Simulation summary

crystal & system & theory & remark & result \\
\hline
a-HfO$_{2}$ (6.7 OH/nm²) & reaction [C4H10O3Si]H* + HfCl4 → [C4H10O3Si]HfCl3* + HCl at a full inhibitor layer of butyltrihydroxysilane (bound by Si(nBu)(OH)3 + OH* → SiC4H11O3* + H2O; 4.2 per nm²), 1.19 nm² periodic slab, gas held at 10 Pa & transition-state theory on optB88-vdW//r2SCAN+rVV10 & not checked against measurements; from a constrained structure, not a true saddle; one patch of a glass that a learned potential made; the products lie above the transition state; the reference layer relaxed to a lower form; with estimated vibrations & log10 of the rate constant of the reaction from the adsorbed state in s⁻¹ (250 °C) 6.1; log10 of the reaction probability per collision (250 °C) -4.9 \\
(101) surface of α-cristobalite SiO$_{2}$ at a coverage of 4.9 OCH$_{3}$ nm⁻² & reaction MoOCl4 → MoOCl4* (with its Mo=O added across a bond of the surface's Si, which opens), lateral cell area: 1.63 nm² & HSE06-D3(BJ)//r2SCAN+rVV10 & not checked against measurements & reaction energy (from the separated reactants to the adsorbed products) 1.02 eV \\
bare TiN(100) slab & Mo(CO)6 adsorbed on a full inhibitor layer of isopropanol (bound by iPrOH → C3H7O* + ½ H2; 5.0 per nm²), lateral cell area: 1.78 nm² & rev-vdW-DF2//r2SCAN+rVV10 & not checked against measurements; its electronic state is in doubt & molecular adsorption energy (negative if bound) -0.32 eV \\
a-Si$_{3}$N$_{4}$ with an areal density of 4.3 per nm² for NH$_{2}$ and 4.3 per nm² for NH & reaction N-H* + Hf(NMe2)4 → N-Hf(NMe2)3* + HNMe2 (Hf(NMe2)4 = tetrakis(dimethylamido)hafnium) at a full inhibitor layer of pinacolborane (bound by HBpin + H* → BC6H12O2* + H2; 1.7 per nm²), less one molecule per cell,, 1.16 nm² periodic slab, gas held at 10 Pa & transition-state theory on ωB97M-V//r2SCAN+rVV10 & not checked against measurements; crowded by its periodic images; its edge-sharing tetrahedra may be unusually reactive; one patch of a glass that a learned potential made; the slab has a lower form; with estimated vibrations & Arrhenius activation energy of the reaction from the adsorbed state (250 °C) 0.33 eV; log10 of the rate constant of the reaction from the adsorbed state in s⁻¹ (250 °C) 10.0 \\
(2×2) oxygen-covered Ru(0001) surface (¼ ML in threefold hcp sites) & reaction Ru(tmm)(CO)3 → C7H5O3Ru* + H* (by C-H scission, on the surface's metal atoms; Ru(tmm)(CO)3 = tricarbonyl(trimethylenemethane)ruthenium) at a full inhibitor layer of (dimethylamino)trimethylsilane (bound by SiMe3(NMe2) → SiC3H9* + C2H6N*; 1.1 per nm²), lateral cell area: 1.76 nm² & rev-vdW-DF2//r2SCAN+rVV10 & not checked against measurements; no path to this product was searched; the inhibitors move aside, over an unknown barrier & reaction energy (from the separated reactants to the adsorbed products) -1.47 eV \\
bare Mo(110) slab & (tert-butylimido)tris(dimethylamido)tantalum adsorbed on a full inhibitor layer of (dimethylamino)trimethylsilane (bound by SiMe3(NMe2) → SiC5H14N* + ½ H2; 2.0 per nm²), lateral cell area: 1.54 nm² & r2SCAN+rVV10 & not checked against measurements & molecular adsorption energy (negative if bound) -0.67 eV \\
bare Cu(111) slab & reaction Ru(EtCp)(dmpd) → C14H19Ru* + H* (by C-H scission; Ru(EtCp)(dmpd) = (2,4-dimethylpentadienyl)(ethylcyclopentadienyl)ruthenium) at a full inhibitor layer of acetylacetone (enol) (bound by Hacac → C5H7O2* + ½ H2; 2.7 per nm²), less one molecule per cell,, 1.48 nm² periodic slab, gas held at 10 Pa & transition-state theory on r2SCAN+rVV10 & not checked against measurements; the inhibitors move aside, over an unknown barrier; with estimated vibrations & Arrhenius activation energy of the reaction from the adsorbed state (250 °C) 1.32 eV; log10 of the prefactor of the reaction from the adsorbed state in s⁻¹ (250 °C) 14.1; log10 of the rate constant of the reaction from the adsorbed state in s⁻¹ (250 °C) 1.4; log10 of the reverse rate constant in s⁻¹ (250 °C) 4.6; log10 of the reaction probability per collision (250 °C) -7.6 \\
bare W(110) slab & reaction [C5H8N]* + Hf(NMe2)4 → NMe2* + [C5H8N]Hf(NMe2)3* (Hf(NMe2)4 = tetrakis(dimethylamido)hafnium) at a full inhibitor layer of pentanenitrile (bound by BuCN → C5H8N* + ½ H2; 2.7 per nm²), lateral cell area: 1.48 nm² & optB88-vdW//r2SCAN+rVV10 & not checked against measurements & reaction energy (from the separated reactants to the adsorbed products) 0.29 eV \\
bare (001) face of TiSi$_{2}$ in the C54 structure (Strukturbericht notation) & reaction [C2H5O]* + Hf(NMe2)4 → NMe2* + [C2H5O]Hf(NMe2)3 (Hf(NMe2)4 = tetrakis(dimethylamido)hafnium) at a full inhibitor layer of ethanol (bound by EtOH → C2H5O* + H*; 5.1 per nm²), less one molecule per cell,, 1.57 nm² periodic slab, gas held at 10 Pa & transition-state theory on optB88-vdW//r2SCAN+rVV10 & not checked against measurements; a lower path may exist; from a constrained structure, not a true saddle; the slab has a lower form; with estimated vibrations & log10 of the rate constant of the reaction from the adsorbed state in s⁻¹ (250 °C) -7.6 \\